GGA-PBEsol run on ordered AlP₀.₅As₀.₅ in Pmn2₁, +1.2% [010] uniaxial strain finished: electron effective mass = 0.31 m_0
SCAN+rVV10 run on F1 Ir1 S1 in P3m1 (remark: doubtful) finished: electron effective mass = 1.22 m_0
r²SCAN run on R-Nb₂O₅, (100) biaxial strain, ε = +1.5% finished: electron effective mass = 0.76 m_0; vs lab value: Nb2O5 (α): electron mass = 4 m_e (oxygen-deficient, n-type, Seebeck effect)
rSCAN run on SnZrO3 in P4mm, +0.5% uniaxial strain along [110] finished: electron effective mass = 0.34 m_0
HSE run on ilmenite-type ZnSiO3 in R-3 finished: electron effective mass = 0.36 m_0
GGA-PBEsol run on iron bismuth telluride FeBiTe in P2₁/c, at the lattice parameters of FeSbTe (remark: doubtful: the gap is so narrow that the bands may be inverted) finished: electron effective mass = 0.74 m_0
HLE17 run on Ge4Se3Te in Pm finished: electron effective mass = 0.31 m_0
HSE06+D3(BJ) run on C₆H₂B₂Cl₂Se₄ in P1̄, biaxially strained by -3% in the (001) plane, cell otherwise fixed finished: electron effective mass = 1.14 m_0